First-principles data

Q: What does r²SCAN+rVV10 give for an isolated Cu adatom on a 1T-ZrS2 monolayer (remark: may depend on the cell and k-mesh)?
A: The shortest distance to an S atom at the transition state of the lowest-barrier hop is 2.13 Å, the Δz from the clean surface's topmost atom, at the saddle point of the hop with the lowest activation energy is 0.91 Å, the Bader charge at the transition state for the most favourable hop is 0.51 e and the absolute Hirshfeld spin moment of the adatom at the saddle point of the easiest hop is 0.00 Bohr magnetons.